DFT results

| Formula | Symmetry | Theory | Remark | Result |
|---|---|---|---|---|
| HfPtS4 | C2/m, no. 12 | PBE+D3(BJ) | - | bulk modulus K 38 GPa |
| Sn3Ge5S4Se4 | Pm, no. 6 | GLLB-SC | doubtful: differences from other cells or methods may come from unequal k-meshes, smearings or other settings | hole effective mass (harmonic mean over directions) 0.655 m_e |